DFT results

TiZrBa2O6 (P4/mmm), -1.5% biaxial strain in the (110) plane
functional: DFT-PBE
strain along the (110) plane normal: 0.998 %

NbTaCN (P3m1), +2.4% uniaxial strain along [0001]
functional: PET-OMat-S (machine-learned potential)
volume per atom: 11.5 Å^3/atom

C2Ge5Si5 (P3m1)
functional: DFT-r2SCAN
E_f: 0.39 eV atom⁻¹

MoTiN2 (P-6), -1.5% uniaxial strain along [1-100]
functional: DFT-PBEsol
N(E) within ~0.4 eV of EF: 0.184 states/eV per atom
total energy per atom referenced to zero strain: 3.085 meV per atom
σ (uniaxial, tension positive): -6.274 GPa